Simulation summary

Calculations on PtZr3C (Pnma, orthorhombic) with r2SCAN+rVV10 yield an average volume per atom of 18 Å³/atom.
Calculations on CuGeAsTe (R3m) with r2SCANh yield a calculated VBM–CBM gap of 0.0 eV.